DFT results

1. TaWO4 (Cmmm), (010) surface, 14.1 Å film: DFT (LDA) computed band gap 0.00 eV
2. NbCr2 (P6_3/mmc): DFT (r2SCAN) computed band gap 0.00 eV